Computed values

When CuHfSi$_2$ (P4/nmm, no. 129) is calculated with GGA-PBEsol, the density of states within about 0.2 eV of the Fermi level is 0.405 states/eV per atom.